| crystal | case | theory | remark | result |
|---|---|---|---|---|
| SiHMe3 adsorbed on bare anatase TiO2(101) | coverage 0.86 per nm², intact | rev-vdW-DF2//r²SCAN+rVV10 | not checked against measurements | adsorption energy, negative when adsorption is favourable -0.61 eV |
| acetic acid adsorbed on Ge(100)-(2×1), with one H on each dimer atom | coverage 0.78 per nm², intact | HSE06-D3//r²SCAN+rVV10 | not checked against measurements | adsorption energy, negative when adsorption is favourable -0.39 eV |
| N2 adsorbate on a fluorinated m-ZrO2(-111) slab, 18.0 F atoms/nm² | coverage 0.75 per nm², intact | rev-vdW-DF2//r²SCAN+rVV10 | not checked against measurements; the surface is metastable, as it has a lower form | adsorption energy, negative when adsorption is favourable -0.15 eV |
| SiH2I2 on the hydroxylated (0001) face of alpha-phase Al2O3 bearing 15.3 bridging OH nm⁻² | coverage 0.73 per nm², intact | rev-vdW-DF2//r²SCAN+rVV10 | not checked against measurements | adsorption energy, negative when adsorption is favourable -0.65 eV |
| Hf(NEtMe)4 adsorbed on amorphous HfO2 with 6.7 OH per nm² | coverage 0.42 per nm², intact | RPBE-D3//r²SCAN+rVV10 | not checked against measurements; partly dissociated, with a bond stretched by over 18%; one small patch, and a learned potential made the glass; at best metastable, as a reacted form is lower in r2SCAN+rVV10 | adsorption energy, negative when adsorption is favourable -1.57 eV |
| Zr(NMe2)4 adsorbed on bare bixbyite Y2O3(111) | coverage 0.52 per nm², intact | RPBE-D3//r²SCAN+rVV10 | not checked against measurements | adsorption energy, negative when adsorption is favourable -2.85 eV |
| fluorine atom adsorbed on the clean (110) facet of IrO2 | coverage 0.83 per nm² | r²SCAN+rVV10 in VASP | this method missed its lab check; the thin slab distorts | adsorption energy, negative when adsorption is favourable -4.26 eV; adsorption energy with respect to 1/2 F2(g) -3.42 eV |
| NO on H-terminated Si(111), all top-layer Si dangling bonds capped by H | coverage 0.87 per nm², intact | rev-vdW-DF2//r²SCAN+rVV10 | not checked against measurements; at best metastable, as a reacted form is lower in r2SCAN+rVV10 | adsorption energy, negative when adsorption is favourable -0.10 eV |
| HCl adsorbed on O-precovered Ir(111) with 5.8 O atoms per nm² | 1.03 nm² cell | optB88-vdW//rev-vdW-DF2 | the same calculation in rev-vdW-DF2 missed its lab check on clean surfaces; an adsorbed state may be short-lived | surface binding energy of the adsorbate, Eb (negative if bound) -0.52 eV; adsorption energy relative to that on the clean surface (positive = destabilized) -0.24 eV |
| HCl adsorbed on Si-terminated C49-TiSi2(021) (axes a < c < b) | - | optB88-vdW//rev-vdW-DF2 | the same calculation in rev-vdW-DF2 missed its lab check | surface binding energy of the adsorbate, Eb (negative if bound) -0.28 eV |
| adsorption structure of SiCl4 on bare, non-hydroxylated m-WO3(001) | coverage 0.92 per nm², intact | ωB97M-V//r²SCAN+rVV10 | not checked against measurements | adsorption energy, negative when adsorption is favourable -0.57 eV |
| Ir(acac)3 adsorbed on Al/Ir-terminated IrAl(110) | acac: acetylacetonate | r²SCAN+rVV10//rev-vdW-DF2 | the same calculation in rev-vdW-DF2 missed its lab check | surface binding energy of the adsorbate, Eb (negative if bound) -1.56 eV; energy of formation from Ir(s), CH4(g), H2O(g) and H2(g) 17.76 eV |
| H2O adsorbed on Br-precovered Mo(110) with 6.2 Br atoms per nm² | 1.12 nm² cell | rev-vdW-DF2 | this method missed its lab check on clean surfaces | surface binding energy of the adsorbate, Eb (negative if bound) -0.67 eV; adsorption energy relative to that on the clean surface (positive = destabilized) 0.01 eV |
| NH3 on β-Si3N4(0001) with 6.0 H atoms bonded to surface Si and 6.0 NH groups per nm² | coverage 0.67 per nm², intact | r²SCAN+rVV10 | not checked against measurements | adsorption energy, negative when adsorption is favourable -0.35 eV |
| RuCp2 adsorbed on amorphous InGaZnO4 with 6.9 OH per nm² | coverage 0.86 per nm², intact | RPBE-D3//r²SCAN+rVV10 | not checked against measurements; one small patch, and a learned potential made the glass; the surface is metastable, as it has a lower form | adsorption energy, negative when adsorption is favourable -0.93 eV |
| RuO3 adsorbed on Ru(0001) precovered with 15.7 Si per nm² | 1.02 nm² cell | rev-vdW-DF2 | this method missed its lab check on clean surfaces; the surface itself rearranges; an adsorbed state may be short-lived; the layer is metastable | surface binding energy of the adsorbate, Eb (negative if bound) -5.96 eV; adsorption energy relative to that on the clean surface (positive = destabilized) -1.03 eV |
| In(EtCp) adsorbed on bare Cu(111) | coverage 1.14 per nm², intact | vdW-DF2 | the same calculation in r2SCAN+rVV10 missed its lab check | adsorption energy, negative when adsorption is favourable -0.68 eV |
| CH3C(CH2)CH3 adsorbed on Al-terminated RuAl(100) precovered with 1.9 tmm per nm² | 1.07 nm² cell, tmm: trimethylenemethane | RPBE//rev-vdW-DF2 | the same calculation in rev-vdW-DF2 missed its lab check on clean surfaces | surface binding energy of the adsorbate, Eb (negative if bound) 0.40 eV; adsorption energy relative to that on the clean surface (positive = destabilized) 0.42 eV |
| AlH2Br on the (110) surface of tungsten | - | rev-vdW-DF2 | this method missed its lab check; some starts fell apart, so it may be short-lived | surface binding energy of the adsorbate, Eb (negative if bound) -3.41 eV; formation energy w.r.t. Al(s) + HBr(g) + H2(g) -3.58 eV |
| Hf(OiPr)4 adsorbed on amorphous SiO2 with 2.1 OSiMe3 and 2.1 OH per nm² | coverage 0.69 per nm², intact | HSE06-D3//r²SCAN+rVV10 | not checked against measurements; one small patch, and a learned potential made the glass; counts from the monomer, though the vapour can be largely dimers; the surface is metastable, as it has a lower form; at best metastable, as a reacted form is lower in r2SCAN+rVV10 | adsorption energy, negative when adsorption is favourable -1.04 eV |
| I2 adsorbed on Si-terminated MnP-type RhSi(011) (axes b < a < c) | - | optB88-vdW//rev-vdW-DF2 | the same calculation in rev-vdW-DF2 missed its lab check; some starts fell apart, so it may be short-lived | surface binding energy of the adsorbate, Eb (negative if bound) -1.20 eV; formation energy relative to HI(g) and H2(g) -1.25 eV |
| MgCp2 adsorbed on Si0.5Ge0.5(100)-(2×1), with one H on each dimer atom | coverage 0.82 per nm², intact | HSE06-D3//r²SCAN+rVV10 | not checked against measurements; one random arrangement of the alloy | adsorption energy, negative when adsorption is favourable -0.64 eV |
| AlHMe2 adsorbed on bare NiAl(110) | coverage 1.08 per nm², intact | vdW-DF2 | the same calculation in r2SCAN+rVV10 missed its lab check; partly dissociated, with a bond stretched by over 18%; counts from the monomer, though the vapour can be largely dimers | adsorption energy, negative when adsorption is favourable -0.96 eV |
| Hf(MeCp)2Me(OMe) adsorbed on TiN(111), with a full layer of O in the places of the next N | coverage 0.68 per nm², intact | vdW-DF2 | not checked against measurements; an idealized termination; a bond of the surface opens | adsorption energy, negative when adsorption is favourable -2.10 eV |
| CH3I/TiSi(210) (Si termination, lattice parameters b < c < a) | - | optB88-vdW//rev-vdW-DF2 | the same calculation in rev-vdW-DF2 missed its lab check | surface binding energy of the adsorbate, Eb (negative if bound) -0.96 eV; ΔEf (vs. CH4(g), HI(g), H2(g)) -0.33 eV |
| atomic F adsorbed on a free monolayer of MoS2 | coverage 0.72 per nm² | RPBE-D3//r²SCAN+rVV10 | not checked against measurements | adsorption energy, negative when adsorption is favourable -1.44 eV; adsorption energy with respect to 1/2 F2(g) -0.46 eV |
| SiH3(NMe2) adsorbed on a free monolayer of WSe2 | coverage 0.66 per nm², intact | ωB97M-V//r²SCAN+rVV10 | not checked against measurements | adsorption energy, negative when adsorption is favourable -0.55 eV |
| NH3/HfSi(210) (Si termination, lattice parameters b < c < a) | - | optB88-vdW//rev-vdW-DF2 | the same calculation in rev-vdW-DF2 missed its lab check | surface binding energy of the adsorbate, Eb (negative if bound) -1.32 eV |
| AlH3(N(CH3)3) on Co(0001) | - | rev-vdW-DF2 | this method missed its lab check | surface binding energy of the adsorbate, Eb (negative if bound) -2.90 eV; energy of formation from Al(s), CH4(g), NH3(g) and H2(g) -0.30 eV |
| H2O on the Al-terminated (110) surface of Al3Ta | - | RPBE//rev-vdW-DF2 | the same calculation in rev-vdW-DF2 missed its lab check | surface binding energy of the adsorbate, Eb (negative if bound) -0.26 eV |
| AlMe2Cl adsorbed on GaN(10-10), with one OH on each top Ga and one H on each top N | coverage 1.01 per nm², intact | RPBE-D3//r²SCAN+rVV10 | not checked against measurements; counts from the monomer, though the vapour can be largely dimers | adsorption energy, negative when adsorption is favourable -1.60 eV |
| GaMe3 adsorbed on diamond(100)-(2×1), with one H on each dimer atom | coverage 0.99 per nm², intact | RPBE-D3//r²SCAN+rVV10 | not checked against measurements | adsorption energy, negative when adsorption is favourable -0.42 eV |